{"compound": "SnPb3MgS5", "space_group": "R3m, No. 160", "method": "r2SCAN", "hole mass (harmonic mean over directions) [m_e]": 0.190}
{"compound": "Rb4TeSSe4", "space_group": "Cm, No. 8", "method": "SG4", "hole mass (harmonic mean over directions) [m_e]": 1.571, "shear modulus (Hill average) [GPa]": 8.56, "Young's modulus (Hill average) [GPa]": 21.34, "highest zone-centre vibration of the computed cell [cm⁻¹]": 328.0, "Poisson's ratio (Hill average)": 0.246, "longitudinal speed of sound in a polycrystal [km/s]": 2.503}
{"compound": "CsKO", "space_group": "C2/m", "method": "r2SCAN", "remark": "doubtful: it relaxed to a cell whose proportions differ from the given one's by over 8%", "hole mass (harmonic mean over directions) [m_e]": 4.283, "shear modulus (Hill average) [GPa]": 4.49, "Young's modulus (Hill average) [GPa]": 11.37, "Poisson's ratio (Hill average)": 0.268, "longitudinal speed of sound in a polycrystal [km/s]": 2.021}
{"compound": "AlPTe2Se2", "space_group": "P1, No. 1", "method": "LDA", "remark": "doubtful: it relaxed to a cell whose proportions differ from the given one's by over 8%", "hole mass (harmonic mean over directions) [m_e]": 0.332}
{"compound": "WMoS4", "space_group": "Pc", "method": "LDA", "hole mass (harmonic mean over directions) [m_e]": 0.773}
{"compound": "GeSSe", "space_group": "P21/c, No. 14", "method": "SCAN+rVV10", "remark": "doubtful", "hole mass (harmonic mean over directions) [m_e]": 0.766}
{"compound": "AgAuB2O4", "space_group": "C2", "method": "rev-vdW-DF2", "hole mass (harmonic mean over directions) [m_e]": 1.781, "highest zone-centre vibration of the computed cell [cm⁻¹]": 1244}
{"compound": "IrKTeSe", "space_group": "C2/m, No. 12", "method": "r2SCAN", "hole mass (harmonic mean over directions) [m_e]": 0.982, "energy of mixing from KIrTe2 and KIrSe2 in the R-3m structure [meV/atom]": 28.26}
{"compound": "Li5CuO4", "space_group": "P-1", "method": "PBEsol+U+D3(BJ)", "hole mass (harmonic mean over directions) [m_e]": 3.164}
{"compound": "Sn3Ge5Se8", "space_group": "Cm", "method": "r2SCAN+rVV10", "hole mass (harmonic mean over directions) [m_e]": 0.430, "energy of mixing from SnSe and GeSe in the Pnma structure [meV/atom]": 6.865}
{"compound": "NiFr2H2F2", "space_group": "Fmmm, No. 69", "method": "HSE06", "remark": "doubtful", "hole mass (harmonic mean over directions) [m_e]": 8.983}
{"compound": "Tl3Cs2Cl5", "space_group": "C2/m, No. 12", "method": "r2SCAN", "remark": "doubtful", "hole mass (harmonic mean over directions) [m_e]": 2.234}
{"compound": "Ca4MgCdP2As2", "space_group": "Cm", "method": "HSE06", "hole mass (harmonic mean over directions) [m_e]": 0.371}
{"compound": "Zn3Cd2S4Se", "space_group": "I-4m2, No. 119", "method": "AM05", "hole mass (harmonic mean over directions) [m_e]": 0.333}
{"compound": "GaIn2P2As", "space_group": "Cm, No. 8", "method": "LDA", "remark": "doubtful: the gap is so narrow that the bands may be inverted", "hole mass (harmonic mean over directions) [m_e]": 0.060}
{"compound": "Sb4TeSe3Br4", "space_group": "P3m1, No. 156", "method": "LDA", "hole mass (harmonic mean over directions) [m_e]": 0.491, "shear modulus (Hill average) [GPa]": 16.16, "Young's modulus (Hill average) [GPa]": 41.02, "elastic constant C11 [GPa]": 66.90, "elastic constant C12 [GPa]": 21.05, "elastic constant C13 [GPa]": 17.50}
{"compound": "cubic PbRbBr3", "space_group": "Pm-3m, No. 221", "method": "r2SCAN", "hole mass (harmonic mean over directions) [m_e]": 0.172}
{"compound": "AgNa2Cl3", "space_group": "I4/mmm, No. 139", "method": "AM05", "hole mass (harmonic mean over directions) [m_e]": 0.756, "shear modulus (Hill average) [GPa]": 12.44, "Young's modulus (Hill average) [GPa]": 32.53, "elastic constant C11 [GPa]": 43.51, "elastic constant C12 [GPa]": 23.98}
{"compound": "VPO5", "space_group": "P4/nmm, No. 129", "system": "nanosheet, 1L nanosheet", "method": "r2SCAN", "hole mass (harmonic mean over directions) [m_e]": 1.631}
{"compound": "Fr2NaAgS2", "space_group": "C2/m", "method": "PBEsol", "hole mass (harmonic mean over directions) [m_e]": 1.119, "energy of mixing from FrAgS and FrNaS in the Cmcm structure [meV/atom]": -11.89}
{"compound": "SnTiGe2O8", "space_group": "Immm, No. 71", "method": "LDA", "hole mass (harmonic mean over directions) [m_e]": 1.513}
{"compound": "Al2In2PSb3", "space_group": "Cmm2, No. 35", "method": "HSE12", "hole mass (harmonic mean over directions) [m_e]": 0.172}
{"compound": "GeSbSe", "space_group": "C2/m, No. 12", "method": "r2SCAN+rVV10", "remark": "doubtful: the gap is so narrow that the bands may be inverted", "hole mass (harmonic mean over directions) [m_e]": 0.230}
{"compound": "VLi2KO4", "space_group": "I-42m, No. 121", "method": "r2SCAN", "remark": "doubtful", "hole mass (harmonic mean over directions) [m_e]": 2.913}